gaseous cyclo[CH2CH2CH2CH2CH2CH2CH2CH2]
functional: PBE0-D3(BJ)
smallest C-H internuclear separation: 1.090 Å
r_max(C–H): 1.10 Å
shortest C-C interatomic distance: 1.520 Å
longest C–C bond distance: 1.53 Å

gaseous iPr-dad, iPr-dad: 1,4-diisopropyl-1,4-diazabutadiene
functional: PBE0-D3(BJ)
smallest C-H internuclear separation: 1.090 Å
r_max(C–H): 1.10 Å
shortest C-C interatomic distance: 1.460 Å
longest C–C bond distance: 1.52 Å
smallest C-N internuclear separation: 1.260 Å
r_max(C–N): 1.45 Å

gaseous NHSiMe3⁺, singlet, rearranged, cation of: trimethylsilylaminyl radical
functional: ωB97X-D3(BJ)
minimum interatomic separation between C and H: 1.098 Å
minimum interatomic separation between Si and C: 1.825 Å
R_Si–N: 1.647 Å
minimum interatomic separation between N and H: 1.014 Å

gaseous thd⁺, singlet, rearranged, cation of: the neutral radical of the 2,2,6,6-tetramethyl-3,5-heptanedionato ligand
functional: ωB97X-D3(BJ)
minimum interatomic separation between C and H: 1.089 Å
shortest C-C distance: 1.355 Å
minimum interatomic separation between C and O: 1.137 Å

gaseous CH3CH(CH3)OH
functional: PBE0-D3(BJ)
smallest C-H internuclear separation: 1.090 Å
r_max(C–H): 1.10 Å
shortest C-C interatomic distance: 1.510 Å
longest C–C bond distance: 1.52 Å
R(C-O): 1.42 Å
R(O-H): 0.96 Å

gaseous cyclo[C(CH3)CH2CH2CHCHCH]
functional: PBE0-D3(BJ)
smallest C-H internuclear separation: 1.080 Å
r_max(C–H): 1.10 Å
shortest C-C interatomic distance: 1.330 Å
longest C–C bond distance: 1.52 Å

gaseous CH3CH(CH3)NCHCHO
functional: PBE0-D3(BJ)
smallest C-H internuclear separation: 1.090 Å
r_max(C–H): 1.11 Å
shortest C-C interatomic distance: 1.480 Å
longest C–C bond distance: 1.52 Å
smallest C-N internuclear separation: 1.260 Å
r_max(C–N): 1.45 Å

gaseous PGMEA⁺, doublet, rearranged, cation of: 1-methoxy-2-propyl acetate
functional: ωB97X-D3(BJ)
minimum interatomic separation between C and H: 1.093 Å
minimum interatomic separation between C and O: 1.274 Å
shortest C-C distance: 1.465 Å

gaseous CH2CCHCCH
functional: PBE0-D3(BJ)
smallest C-H internuclear separation: 1.060 Å
r_max(C–H): 1.09 Å
shortest C-C interatomic distance: 1.200 Å
longest C–C bond distance: 1.42 Å

gaseous iPrCp⁺, singlet, rearranged, cation of: isopropylcyclopentadienyl radical
functional: ωB97X-D3(BJ)
minimum interatomic separation between C and H: 1.091 Å
shortest C-C distance: 1.395 Å

gaseous CH3NCHC(CH2)OH
functional: PBE0-D3(BJ)
smallest C-H internuclear separation: 1.080 Å
r_max(C–H): 1.10 Å
shortest C-C interatomic distance: 1.330 Å
longest C–C bond distance: 1.46 Å
R(C-O): 1.34 Å
R(O-H): 0.97 Å